First-principles data

r2SCAN+rVV10 run on monoclinic La2CdCl8 (space group C2/m, #12) finished: electrons per atom (filled shells, La 5d) = 1.6, electrons per atom (filled shells, La 4f) = 0.2, band centre from the valence band top (filled shells, La 4f) = -1.30 eV, electrons per atom (filled shells, Cd 4d) = 10, band centre from the valence band top (filled shells, Cd 4d) = -6.57 eV, electrons per atom (filled shells, Cl 3p) = 5.5
r2SCAN+rVV10 run on Rb3NdAc2S6 (space group C2/m) finished: electrons per atom (filled shells, S 3p) = 4.9, band centre from the valence band top (filled shells, S 3p) = -0.90 eV
r²SCAN run on orthorhombic MnFeGa (space group Pnma, #62) finished: electrons per atom (filled shells, Mn 3d) = 5.7, band centre from the Fermi level (filled shells, Mn 3d) = -2.51 eV, electrons per atom (filled shells, Fe 3d) = 6.8, band centre from the Fermi level (filled shells, Fe 3d) = -2.41 eV, electrons per atom (filled shells, Ga 4s) = 1.3, band centre from the Fermi level (filled shells, Ga 4s) = -7.29 eV
r²SCAN run on Mg5NiCu4 (space group P4/mmm) finished: electrons per atom (filled shells, Ni 3d) = 9.1, band centre from the Fermi level (filled shells, Ni 3d) = -1.64 eV, electrons per atom (filled shells, Cu 3d) = 9.9, band centre from the Fermi level (filled shells, Cu 3d) = -3.20 eV
r²SCAN run on V5Co (space group Cmmm) finished: electrons per atom (filled shells, V 3d) = 4.0, band centre from the Fermi level (filled shells, V 3d) = -1.57 eV, electrons per atom (filled shells, Co 3d) = 7.8, band centre from the Fermi level (filled shells, Co 3d) = -2.57 eV
r2SCAN+rVV10 run on orthorhombic Ca3Bi2F (space group Pnma, #62) finished: electrons per atom (filled shells, Bi 6s) = 1.8, band centre from the Fermi level (filled shells, Bi 6s) = -10.31 eV, electrons per atom (filled shells, Bi 6p) = 4.7, band centre from the Fermi level (filled shells, Bi 6p) = -1.65 eV, electrons per atom (filled shells, F 2p) = 5.8, band centre from the Fermi level (filled shells, F 2p) = -6.94 eV
r²SCAN run on Au3In2Sb (space group Cmcm) finished: electrons per atom (filled shells, Sb 5s) = 1.8, band centre from the Fermi level (filled shells, Sb 5s) = -9.34 eV, electrons per atom (filled shells, Sb 5p) = 3.4, band centre from the Fermi level (filled shells, Sb 5p) = -3.50 eV
r²SCAN run on tetragonal NaBa4Ga2B8O18Br3 (space group P42nm, #102) finished: electrons per atom (filled shells, Ba 5p) = 6.0, band centre from the valence band top (filled shells, Ba 5p) = -11.54 eV, electrons per atom (filled shells, Ga 4s) = 0.5, band centre from the valence band top (filled shells, Ga 4s) = -7.48 eV, electrons per atom (filled shells, Ga 4p) = 0.8, band centre from the valence band top (filled shells, Ga 4p) = -5.03 eV
r²SCAN run on tetragonal Nb2VFe (space group P4/mmm, #123) finished: electrons per atom (filled shells, Nb 4d) = 4.4, band centre from the Fermi level (filled shells, Nb 4d) = -2.20 eV, electrons per atom (filled shells, V 3d) = 3.9, band centre from the Fermi level (filled shells, V 3d) = -1.42 eV, electrons per atom (filled shells, Fe 3d) = 6.8, band centre from the Fermi level (filled shells, Fe 3d) = -2.15 eV
r2SCAN+rVV10 run on K5GaI6 (space group C2/m) finished: electrons per atom (filled shells, K 3p) = 6.0, band centre from the valence band top (filled shells, K 3p) = -12.94 eV, electrons per atom (filled shells, Ga 4s) = 2.0, band centre from the valence band top (filled shells, Ga 4s) = -3.07 eV, electrons per atom (filled shells, Ga 4p) = 1.0, electrons per atom (filled shells, I 5p) = 5.6
r²SCAN run on orthorhombic ScRh6In5 (space group Cmmm, #65) finished: electrons per atom (filled shells, In 5p) = 2.0, band centre from the Fermi level (filled shells, In 5p) = -4.04 eV
r2SCAN+U run on trigonal Ba3MgU2O9 (space group P-3m1, #164) finished: electrons per atom (filled shells, O 2p) = 4.9, band centre from the valence band top (filled shells, O 2p) = -2.88 eV
r2SCAN+U+rVV10 run on FeBr2F2 (space group Cmmm) finished: electrons per atom (filled shells, Fe 3d) = 5.7, band centre from the Fermi level (filled shells, Fe 3d) = -7.49 eV, electrons per atom (filled shells, Br 4p) = 5.2, band centre from the Fermi level (filled shells, Br 4p) = -2.39 eV, electrons per atom (filled shells, F 2p) = 5.6, band centre from the Fermi level (filled shells, F 2p) = -5.43 eV
r²SCAN run on LuBiO4 (space group P2/c) finished: electrons per atom (filled shells, Bi 6p) = 1.1, band centre from the valence band top (filled shells, Bi 6p) = -3.91 eV, electrons per atom (filled shells, O 2p) = 4.9, band centre from the valence band top (filled shells, O 2p) = -2.06 eV
r²SCAN run on tetragonal Ra2MnZn2As2O2 (space group I4/mmm, #139) finished: electrons per atom (filled shells, As 4p) = 4.7, band centre from the Fermi level (filled shells, As 4p) = -3.38 eV, electrons per atom (filled shells, O 2p) = 5.2, band centre from the Fermi level (filled shells, O 2p) = -4.26 eV
r²SCAN run on cubic VFeNiGa (space group F-43m, #216) finished: electrons per atom (filled shells, V 3d) = 3.9, band centre from the Fermi level (filled shells, V 3d) = -2.31 eV, electrons per atom (filled shells, Fe 3d) = 6.9, band centre from the Fermi level (filled shells, Fe 3d) = -2.29 eV, electrons per atom (filled shells, Ni 3d) = 8.8, band centre from the Fermi level (filled shells, Ni 3d) = -2.52 eV
r²SCAN run on LaPtAuCd2 (space group I4mm) finished: electrons per atom (filled shells, La 5d) = 2.2, band centre from the Fermi level (filled shells, La 5d) = -2.67 eV, electrons per atom (filled shells, La 4f) = 0.2, band centre from the Fermi level (filled shells, La 4f) = -2.26 eV, electrons per atom (filled shells, Pt 5d) = 9.2, band centre from the Fermi level (filled shells, Pt 5d) = -3.11 eV
r2SCAN+rVV10 run on rhombohedral CsTl2LaCl6 (space group R3, #146) finished: electrons per atom (filled shells, Cs 5p) = 6.0, band centre from the valence band top (filled shells, Cs 5p) = -6.50 eV, electrons per atom (filled shells, Tl 6s) = 2.0, band centre from the valence band top (filled shells, Tl 6s) = -2.82 eV, electrons per atom (filled shells, Tl 6p) = 0.7, electrons per atom (filled shells, La 5d) = 1.5
r2SCAN+rVV10 run on orthorhombic Y5Sn2Sb2 (space group Cmce, #64) finished: electrons per atom (filled shells, Y 4d) = 2.1, band centre from the Fermi level (filled shells, Y 4d) = -2.28 eV, electrons per atom (filled shells, Sn 5s) = 1.3, band centre from the Fermi level (filled shells, Sn 5s) = -7.72 eV, electrons per atom (filled shells, Sn 5p) = 3.1, band centre from the Fermi level (filled shells, Sn 5p) = -2.35 eV
r2SCAN+rVV10 run on monoclinic C4H3N3 (space group Pc, #7) finished: electrons per atom (filled shells, C 2p) = 2.6, band centre from the valence band top (filled shells, C 2p) = -4.82 eV, electrons per atom (filled shells, H 1s) = 0.6, band centre from the valence band top (filled shells, H 1s) = -6.86 eV, electrons per atom (filled shells, N 2p) = 3.6, band centre from the valence band top (filled shells, N 2p) = -3.78 eV
r²SCAN run on trigonal TlAgSnF6 (space group P312, #149) finished: electrons per atom (filled shells, Tl 6s) = 1.9, band centre from the valence band top (filled shells, Tl 6s) = -2.21 eV, electrons per atom (filled shells, Tl 6p) = 0.3, band centre from the valence band top (filled shells, Tl 6p) = -3.95 eV, electrons per atom (filled shells, Ag 4d) = 10, band centre from the valence band top (filled shells, Ag 4d) = -0.51 eV
r²SCAN run on tetragonal NbRu3 (space group I4/mmm, #139) finished: electrons per atom (filled shells, Nb 4d) = 4.1, band centre from the Fermi level (filled shells, Nb 4d) = -2.76 eV, electrons per atom (filled shells, Ru 4d) = 7.2, band centre from the Fermi level (filled shells, Ru 4d) = -2.67 eV
r2SCAN+rVV10 run on triclinic Cs3B3Se10 (space group P-1, #2) finished: electrons per atom (filled shells, Cs 5p) = 6.0, band centre from the valence band top (filled shells, Cs 5p) = -8.17 eV, electrons per atom (filled shells, B 2p) = 2.4, electrons per atom (filled shells, Se 4p) = 4.3, band centre from the valence band top (filled shells, Se 4p) = -2.65 eV
r²SCAN run on orthorhombic Sc2Ag4Zn3 (space group Fmmm, #69) finished: electrons per atom (filled shells, Sc 3d) = 2.0, band centre from the Fermi level (filled shells, Sc 3d) = -1.62 eV, electrons per atom (filled shells, Ag 4d) = 9.8, band centre from the Fermi level (filled shells, Ag 4d) = -5.12 eV, electrons per atom (filled shells, Zn 3d) = 10, band centre from the Fermi level (filled shells, Zn 3d) = -7.50 eV